Within PBEsol, CaIrP (Pmc21, No. 26) is found to have a cell volume per atom of 19 Å^3/atom. Within r2SCAN, SrSe2 (Pnma, No. 62) is found to have a cell volume per atom of 30 Å^3/atom. Nb4Ru5Ag (C2/m, No. 12) was studied in BEEF-vdW, where its cell volume per atom equals 16 Å^3/atom. Sn4SSe2Te (I-4m2) was studied in r2SCAN, where its cell volume per atom equals 28 Å^3/atom.